DFT results

## DyPS4 (I41/acd)
r2SCAN results
remark: 4f levels left out
theoretical minimum direct energy gap: 2.59 eV

## CaAlNbO5 (C2/c)
r2SCAN results
closest Al–O contact distance: 1.75 angstrom
closest Nb–O contact distance: 1.96 angstrom
closest Ca–O contact distance: 2.31 angstrom

## CaCePt2As2 (calcium cerium platinum arsenide) (P-3m1)
r2SCAN results
Bader partial charge averaged over Ca sites: 1.47 e
Bader partial charge averaged over Ce sites: 1.71 e
Bader partial charge averaged over Pt sites: -1.01 e
Bader partial charge averaged over As sites: -0.58 e

## Sr-Ca-Y-Au compound SrCa2YAu4 (R-3m)
r2SCAN results
closest Y–Au contact distance: 2.99 angstrom
closest Ca–Au contact distance: 3.02 angstrom
closest Sr–Au contact distance: 3.22 angstrom

## L12 titanium trialuminide (Pm-3m)
r2SCAN results
plasma energy ħω_p: 6.05 eV
RMS Fermi velocity: 6.37 ×10⁵ m/s
product of electrical resistivity ρ and carrier mean free path λ: 9.38 ×10⁻¹⁶ Ω m²

## Ca-Au-Al compound CaAu2Al2 (P4/nmm)
r2SCAN results
Bader partial charge averaged over Ca sites: 1.44 e
Bader partial charge averaged over Au sites: -2.36 e
Bader partial charge averaged over Al sites: 1.64 e

## Sb3Se4 (C2/m)
r2SCAN+rVV10 results
heat of formation: -0.1 eV per atom

## KCaPu2Br8 (potassium calcium plutonium bromide) (P2/m)
r2SCAN+U results
theoretical total gap width in the non-metallic spin channel: 5.20 eV